Calculated properties

crystal & space group & system & method & remark & result & lab value \\
\hline
Be2Zn3Se3Te2 & Cm & - & PET-OMAD-S+D3(BJ) (machine-learned potential) & - & V/N 21.3 Å³/atom & - \\
triclinic C$_4$H$_5$BrClN$_3$ & P$\bar{1}$, No. 2 & - & HSE06+D3(BJ) & - & calculated E$_{gap}$ 3.46 eV & - \\
rhombohedral Au$_6$Si & R$\bar{3}$m, No. 166 & - & SevenNet-l3i5 (machine-learned potential) & - & lowest optical phonon frequency at Γ (imaginary shown as negative) -74.05 cm-1 & - \\
In4NP2As & P3m1 & - & MACE-MPA-0 (machine-learned potential) & - & Hill shear modulus 23.95 GPa; polycrystalline Young's modulus (Hill) 63.92 GPa; c$_{11}$ 101.4 GPa; c$_{12}$ 54.06 GPa; c$_{13}$ 39.33 GPa; c$_{33}$ 110.8 GPa & - \\
orthorhombic Cu$_2$In & Pnma, No. 62 & - & DFT (r2SCAN) & - & formation energy from the elements 0.05 eV per atom & Cu2In (η, P63/mmc): formation enthalpy = -24 kJ/mol, or -0.0829 eV/atom \\
orthorhombic Ni$_3$Ag & Pmm2, No. 25 & - & DFT (r2SCAN) & - & magnetization M 0.49 μ_B/atom & - \\
orthorhombic bismuth nickelate & Imma, No. 74 & - & DFT-PBEsol & doubtful & formation energy from the elements -1.05 eV per atom & - \\
tetragonal LaVMnP$_2$ & I$\bar{4}$m2, No. 119 & keeping the SrVMnP$_2$ lattice & rVV10 & doubtful & density of states N(E) averaged over approximately E$_F$ ± 0.2 eV 0.754 states/eV per atom; spin polarization near E$_F$ 21.07 %; maximum local spin moment 2.284 Bohr magnetons; E$_{MAE}$ (easy axis > 0) 0.056 meV atom⁻¹; K$_u$ 0.489 MJ/m³; M$_{orb}$ for the most magnetic atomic species 0.030 Bohr magnetons & - \\